Formula; System; Method; Remark; Photon energy at which the O K-edge absorption cross section first reaches 0.25 Mb [eV]; O K-edge XAS centroid (528–548 eV) [eV]; Energy of the 1st of 3 peaks in the oxygen K-edge X-ray absorption spectrum [eV]; E_peak (O K-edge XAS, 2nd of 3 peaks) [eV]; O K-edge photoabsorption peak location (no. 3 of 3) [eV]
low-density a-InGaZnO4 (ρ = 5.53 g/cm³); "O atom (neighbours In at 2.07 Å (which has 6 O), In at 2.10 Å (5 O), In at 2.12 Å (5 O); 2.43 Å from the defect) at an O vacancy (charge +2; the missing O was bonded to 2 In, 1 Ga and 1 Zn; nearest metals Zn at 2.2 Å, In at 2.5 Å, In at 2.6 Å, Ga at 3.0 Å and Ga at 3.3 Å), 1 eV broadening applied, energy calibrant: measured ZnO peak"; r2SCAN with half a core hole; "such values missed their lab check; a learned potential made the glass; includes a lasting rearrangement of the glass"; 530.62; 538.37; 533.0; 539.2; 546.8
amorphous mixed oxide of indium, gallium and zinc in the atomic proportions 5:1:3; "O atom (neighbours Zn at 2.01 Å (which has 4 O), In at 2.11 Å (5 O), In at 2.17 Å (7 O), In at 2.30 Å (6 O); 2.51 Å from the defect) at an O vacancy (charge +2; the missing O was bonded to 2 In and 1 Zn; nearest metals Zn at 2.0 Å, In at 2.4 Å, In at 2.5 Å, In at 3.4 Å and In at 3.5 Å), 1 eV broadening applied, energy calibrant: measured ZnO peak"; r2SCAN with half a core hole; "such values missed their lab check; a learned potential made the glass"; 531.38; 538.28; 534.0; 539.1; 545.0